First-principles data

| crystal | symmetry | case | functional | remark | result |
|---|---|---|---|---|---|
| gas-phase dissociation Sb(SiMe3)Cl2 → SbCl2 + SiMe3 | - | - | PBE0-D3(BJ)//ωB97X-D3(BJ) | not checked against measurements | bond dissociation energy at 0 K 2.53 eV |
| free-standing (010) slab of antipolar orthorhombic (Pbca) ZrO2 with 6 cation layers | - | Miller indices referred to a 10.1 × 5.3 × 5.1 Å cell, 2 HF adsorbed per 51 Å² surface cell on each side | one-shot HSE06 on r2SCAN+rVV10 orbitals and geometries | not checked against measurements; the bare film is only metastable; sensitive to the arrangement of H | change in ionisation energy from the bare film (from the bulk band edge, mean of both faces) -1.12 eV |
| bixbyite In2O3 | Ia-3 | N–Ti defect pair (N_O–Ti_In), charge +3, spin 1/2, on the In site with 6 O at a mean 2.19 Å, about C1 symmetry, nucleus: In with 5 O at 2.11 to 2.18 Å, 2.63 Å from the atom with the most spin | HSE06 hybrid DFT | the isotropic part lacks core polarization | principal ¹¹⁵In hyperfine value (smallest in size) -25.4 MHz; principal ¹¹⁵In hyperfine value (middle in size) -45.7 MHz; principal ¹¹⁵In hyperfine value (largest in size) -47.0 MHz |
| low quartz (SiO2) | - | Al–C defect pair (Al_Si–C_Si), net magnetization 2 μB (q = +1), 1 μB (q = 0) | HISS | such values missed their lab check | relaxation energy (charge +1, from the geometry of charge 0) 1.24 eV; Huang Rhys factor (charge +1, from the geometry of charge 0) 24; effective phonon energy (charge +1, along the +1/0 configuration coordinate) 42 meV; relaxation energy (charge 0, from the geometry of charge +1) 1.79 eV; Huang Rhys factor (charge 0, from the geometry of charge +1) 30; effective phonon energy (charge 0, along the +1/0 configuration coordinate) 53 meV |
| the reaction Al(CH3)2Cl* → Al(CH3)Cl* + CH3* on Al-terminated Al3Ta(110) precovered with 15.1 F per nm² | - | 1.4 nm² cell | r2SCAN+rVV10//rev-vdW-DF2 | the same calculation in rev-vdW-DF2 missed its lab check on clean surfaces' barriers; the layer has a lower arrangement that the search missed; the saddle has no imaginary mode on a rigid slab; the surface itself rearranges; counts from the reactant's rearranged layer; the search may have missed a lower arrangement of the layer; may include a further rebuilding of the surface; it binds differently on the clean surface; the clean surface's value is doubtful | energy of the transition state less that on the clean surface, both relative to the gas 1.10 eV |
| gas-phase dissociation MoO2H(iPr-amd) → Mo(O)H(iPr-amd) + O | - | iPr-amd: N,N'-diisopropylacetamidinato | B2GP-PLYP-D3(BJ)//ωB97X-D3(BJ) | not checked against measurements; a ground state's spin is unsure | bond dissociation energy at 0 K 6.66 eV |
| *CH3C(CH)OH → *CH3C(C)OH + *H over Ir(100) | - | - | harmonic transition-state theory on optB88-vdW//rev-vdW-DF2 | the same calculation in rev-vdW-DF2 missed its lab check on barriers | log10 of the forward rate constant in s⁻¹ (200 °C) 7.1; log10 of the forward rate constant in s⁻¹ (300 °C) 8.2; log10 of the forward rate constant in s⁻¹ (400 °C) 9.0; log10 of the backward rate constant in s⁻¹ (300 °C, per site at unit coverages) 1.2 |
| Rh(111) (clean surface) | - | N atom (bonded to O and Co) of intact adsorbed Co(CO)3(NO), 1.01 nm⁻² coverage | r2SCAN ΔSCF on r2SCAN+rVV10 geometries | its lab check passed, but had no case like this; at best metastable, as a reacted form is lower | core-level N 1s binding energy (from the Fermi level, calibrated to one measured line) 400.39 eV |
| ordered Hf0.5Zr0.5O2 | Pc | Si–H defect pair (Si_Hf–H_i), polar orthorhombic phase, Hf and Zr in alternate (001) planes, charge 0, spin 1/2, about C1 symmetry, nucleus: O with 1 Si at 1.64 Å, 1 Hf at 2.12 Å and 1 Zr at 2.26 Å, 1.64 Å from the atom with the most spin | HSE06 hybrid DFT | this charge is never the stable one | principal ¹⁷O hyperfine value (smallest in size) -20.6 MHz; principal ¹⁷O hyperfine value (middle in size) -21.2 MHz; principal ¹⁷O hyperfine value (largest in size) -38.2 MHz; core-polarization part of the isotropic ¹⁷O hyperfine coupling 3.91 MHz |
| Ta | Im-3m | W randomly substituted for Ta, 25.0 defects per 100 lattice sites, static lattice, directionally averaged | r2SCAN + Kubo-Greenwood on PBEsol geometries | - | residual resistivity 7.9 μΩ cm; residual resistivity per defect concentration 0.32 μΩ cm per % of sites |
| rhombohedral BaTiO3 | - | N dopant on an O site, under the most favourable growth conditions for the dopant, Δμ_N = -1.03 eV and Δμ_O = -4.12 eV relative to the elemental phases | r2SCAN with HSE06 band edges | an unsure finite-size correction; not checked against measurements | formation energy with Fermi level at valence band top (charge +5) -3.93 eV |
| pristine (0001) facet of α-phase Al2O3 | - | C atom (bonded to 3 H and C) of intact adsorbed HNEtMe, 0.73 nm⁻² coverage | PBEsol ΔSCF on r2SCAN+rVV10 geometries | - | core-level C 1s binding energy (from the vacuum level of the adsorbate-free surface, calibrated to one measured line) 290.33 eV |
| wurtzite AlN | P63mc | Sc on Al's site next to a vacancy of Al, charge -2, spin 1/2, about C1 symmetry, nucleus: N with 4 Al at 1.88 to 1.90 Å, 2.89 Å from the atom with the most spin | HSE06 hybrid DFT | - | isotropic ¹⁴N hyperfine coupling a 4.01 MHz; axial ¹⁴N hyperfine coupling b (A∥ = a + 2b) 1.91 MHz; quadrupole coupling eQVzz/h of ¹⁴N 0.05 MHz; net spin on the atom (in its Voronoi cell) 0.032 electrons; net s spin on the atom (in its PAW sphere) 0.002 electrons; net p spin on the atom (in its PAW sphere) 0.023 electrons |
| Cl segregated at the Σ9 (114)[1-10] symmetric tilt grain boundary in bcc W | - | area per solute atom of 0.85 nm² | r2SCAN meta-GGA | this method missed its lab check | segregation energy from a substitutional site in bulk W (negative if bound) (most stable site) -3.21 eV |
| near-interface hydrogen interstitial in HfO2/SiO2/strained Si0.5Ge0.5(001) (lattice-matched in plane to Si) | - | 0.6 Å into the amorphous SiO2 from interface 1, the upper (001) face of Si0.5Ge0.5 against SiO2, bonded to 1 Ge + 1 Si at charge +1, bonded to 1 Si at charge -1 | HSE06 hybrid DFT | one site in one model; its rebonding leaves an atom further out short of a bond | net spin moment (charge state -1) 0.00 μB; length of the H atom's shortest bond, to Si (charge state -1) 1.490 Å; intrinsic atomic orbital (IAO) charge of the H atom (charge state -1) -0.19 e |
| hexagonal La2O3 | P-3m1 | Hf–Si defect pair (Hf_La–Si_La), charge +2, at a 4-fold site of O, C1 but nearly Cs symmetry, atom: the defect's Si, with 4 O as neighbours | r2SCAN meta-GGA | - | single-atom (Einstein) wavenumber (stiffest axis, with all other atoms held) 664 cm-1; single-atom (Einstein) wavenumber (middle axis, with all other atoms held) 625 cm-1; single-atom (Einstein) wavenumber (softest axis, with all other atoms held) 568 cm-1 |
| HfF4 surface with (100) orientation | - | reaction Hf* + 4 F* + en(g) → Hf vacancy + HfF4(en)(g) (en = ethylenediamine) at a top Hf atom (originally bonded to 6 F), 1.52 nm² supercell | RPBE//r2SCAN+rVV10 | not checked against measurements | overall reaction energy per atom removed -0.39 eV |
| GeSe2 glass | - | reaction Ge-Se + HF → Ge-F + H-Se of one molecule with one Ge-Se bond, transition state for one 2.44 Å Ge–Se bond chosen for a low TS energy, attacked Ge bonded to 2 Se, leaving Se bonded to 2 Ge with a bond angle of 94° | r2SCAN+rVV10 | a learned potential made the glass; the attacked bond doesn't fully break | imaginary wavenumber with the rest of the glass held still 580 cm-1; distance from the attacked Ge to the leaving Se 2.64 Å; distance from the attacked Ge to the molecule's F 2.01 Å; distance from the molecule's F to the transferred H 1.32 Å; distance from the leaving Se to the transferred H 1.63 Å |
| Co in place of Ti at the coincidence-lattice heterointerface of C54 TiSi2(001) and Ta-terminated WC-type TaN(0001) | - | 1 solute per 1.38 nm², 7:19 surface-cell coincidence, twist 4.2°, TaN strain -1.2% and -1.8%, axes set so that a < b < c | r2SCAN meta-GGA | this method missed its lab check; an idealized interface, with no sites tried inside the TaN; may depend strongly on the coverage; the host has moments that may be an artifact; the fracture surfaces are metastable; the conductor would break within itself first | Rice-Wang change in the work of separation per solute atom (negative if embrittling) (solute on the TiSi2 fracture surface) -0.27 eV; change in the work of separation per area (solute on the TiSi2 fracture surface) -0.03 J/m² |
| third transition state in the aqueous cleavage of the W-O bond of WO2(OH)-OWO2OH (a cluster model of WO3) by oxalic acid | - | 3 further explicit waters, etchant at 1 mol/L, a path on which the metal first binds the new group; at this point: W-O breaks | B3LYP-D4/C-PCM | - | W-O distance (bond to the leaving group) 3.028 Å; magnitude of the imaginary frequency 51 cm-1 |
| a single Mn adatom at an A step (with a square microfacet) of Hf(0001) | - | - | transition-state theory on RPBE with PBEsol's prefactor | the same calculation in r2SCAN+rVV10 missed its lab check on barriers; the program warned about an electronic state; functionals disagree on its spin; the slab's magnetism may be an artefact | rate per path of hopping along the step's foot (25 °C) 820000 s⁻¹; rate per path of hopping along the step's foot (100 °C) 2.2e+07 s⁻¹; rate per path of hopping along the step's foot (250 °C) 9.5e+08 s⁻¹; rate per path of hopping along the step's foot (400 °C) 7.7e+09 s⁻¹ |
| (Si, Sn) co-doped monoclinic HfO2 (P21/c) with 3.12% Si and 3.12% Sn on the cation sites | - | fully relaxed Hf30SiSnO64 supercell, one special quasi-random structure | HSE06 on r2SCAN+rVV10 geometries | not checked against measurements | energy relative to the polar Pca21 phase -65.8 meV per formula unit |
| lone Sn adatom on stepped Pd(111) at the B step (triangular microfacet) | - | - | RPBE | the slab's magnetism may be an artefact | energy at the step's foot relative to the terrace -0.684 eV |
| non-crystalline In-Zn oxide of metal composition In:Zn = 1:5 | - | O atom (bonded to 2 In and 2 Zn; 2.93 Å from the defect) at an O vacancy (charge 0; the missing O was bonded to 2 In and 2 Zn; nearest metals In at 1.7 Å, Zn at 1.9 Å, Zn at 2.1 Å, In at 2.9 Å and Zn at 3.2 Å) | r2SCAN meta-GGA | not checked against measurements; a learned potential made the glass; it may ionize in a larger cell; with the core hole its sign may differ | initial-state O 1s binding-energy shift (relative to its element's mean in the defect-free film) 0.05 eV; initial-state O 1s binding-energy shift (relative to the same atom without the defect) 0.09 eV |